Ir(111) (clean surface), surface Ir atom (bonded to 9 Ir, and to W of the adsorbate; level with the adsorbate-free surface's top heavy atom) beside the adsorbed product of the step W(CO)6 → W(CO)5* + CO*, adsorbed at a surface density of 0.98 × 10¹⁴ per cm² by PBEsol ΔSCF on r2SCAN+rVV10 geometries (remark: its lab check passed, but had no case like this; the product may have lower forms) -> Ir 4f7/2 core-level binding energy (CLBE, Fermi-level reference, aligned to one measured peak) 60.43 eV, Ir 4f7/2 binding energy shift relative to the substrate peak -0.38 eV